DFT results

RbMg3CdP3 (space group Pmm2) was studied in mBEEF, where its volume equals 24.6 Å³/atom.
Within HSE06 hybrid DFT, a neutral vacant Si site in Ge3Si2C (space group I-4m2, tetragonal) (54-atom simulation cell, with respect to the elemental phases) (remark: doubtful: it includes the strain energy of another functional's geometry) is found to have a formation energy of 1.49 eV.
the Ni2PdTi2(100) surface (space group P4/mbm, tetragonal) (t_film = 6.7 Å) was studied in DFT (PBEsol), where its density of states within about 0.2 eV of the Fermi level equals 1.034 states/eV per atom.
GaAg2Y3 (space group C2/m, monoclinic) was studied in DFT (PBEsol), where its volume equals 22.7 Å³/atom.
A neutral vacant Nb site (site 1 of 5) in MoNb14Ta (space group P4/mmm, tetragonal) (32 atoms per supercell) was studied in DFT (PBEsol), where its density of states within about 0.4 eV of the Fermi level equals 1.239 states/eV per atom.
the Au2MgCa(110) surface (space group P4/mmm, tetragonal) (t_film = 12.1 Å) was studied in rVV10 (remark: doubtful), where its density of states within about 0.2 eV of the Fermi level equals 0.516 states/eV per atom.
The (110) surface of Pd2Au2Cu (space group C2/m) (7.1 Å film) was studied in HSE06 hybrid DFT, where its work function equals 4.77 eV.
the LiNaTe(010) surface (space group Pnma, orthorhombic) (t_film = 11.4 Å) was studied in rSCAN (remark: doubtful: it includes the strain energy of another functional's geometry), where its surface energy equals 0.43 J/m2.
Within r2SCAN meta-GGA, the (110) surface of PtPd8As2 (space group C2/m) (11.5 Å film) is found to have a work function of 4.69 eV.
the CoRhMnTi(110) surface (space group F-43m, cubic) (t_film = 4.2 Å) was studied in r2SCAN meta-GGA (remark: doubtful: it includes the strain energy of another functional's geometry), where its surface energy equals 2.25 J/m2.
Within r2SCAN+rVV10, a neutral Ru vacancy (next to 1 Ni, 5 Ru and 7 Ta) in Ta5Ru6Ni (space group Immm) (24-atom cell) is found to have a density of states within about 0.4 eV of the Fermi level of 0.547 states/eV per atom.
Within HISS, an atomically thin sheet of ReMo3WS10 (space group Cm, monoclinic) (layer count 2) is found to have a theoretical band gap of 0.00 eV.